When calcite lutetium borate [R-3c] (compare: structure) is calculated with PBEsol against the same structure relaxed again, the PBEsol energy relative to the lower-energy structure in its trial report is 46 meV atom⁻¹.

We ran PBEsol against the same structure on GaHf [Pbcm] (compare: structure) and found that its PBEsol energy relative to the lower-energy structure in its trial report is 12 meV atom⁻¹.

When rocksalt zirconium nitride (compare: structure) is calculated with PBEsol against the same structure relaxed again, the PBEsol energy relative to the lower-energy structure in its trial report is 3 meV atom⁻¹.

When α-germanium telluride (compare: structure) is calculated with PBEsol against the same structure relaxed again, the PBEsol energy relative to the lower-energy structure in its trial report is -13 meV atom⁻¹.